First-principles data

Formula & Theory & Result \\
\hline
loss of one F atom from adsorbed Al(CH$_3$)$_2$F to the surface, forming Al(CH$_3$)$_2$* and F*, on Al-terminated Al$_3$Ta(110) & rev-vdW-DF2 & breaking Al-F bond distance at the TS 2.78 Å; modulus of the imaginary harmonic frequency of the transition structure on a rigid slab 101 cm⁻¹; ZPVE correction to the forward barrier height -0.04 eV \\
the reaction AlFI* → AlI* + F* on Al/Ir-terminated IrAl(110) & rev-vdW-DF2 & breaking Al-F bond distance at the TS 3.13 Å; modulus of the imaginary harmonic frequency of the transition structure on a rigid slab 26 cm⁻¹; net adsorbate charge at the transition state from Bader analysis 0.22 e; ZPVE correction to the forward barrier height -0.02 eV \\